Task: estimate the TASK result for CoSrO6Br (P312) (-0.5% uniaxial strain along [0001]).
Answer: computed smallest valence-to-conduction band gap at the same k-point 1.588 eV

Q: What does hybrid DFT (HSE06) give for Ruddlesden–Popper Ti2Sr3O7 (I4/mmm)?
A: The computed smallest valence-to-conduction band gap at the same k-point is 3.720 eV.

Task: estimate the TASK result for zinc fluorozirconate (ZnZrF6) (R-3).
Answer: computed smallest valence-to-conduction band gap at the same k-point 7.401 eV

Task: estimate the HSEsol result for beta-beryllia.
Answer: computed smallest valence-to-conduction band gap at the same k-point 8.979 eV
As measured, BeO (wurtzite, P63mc) has a band gap of 10.59 eV.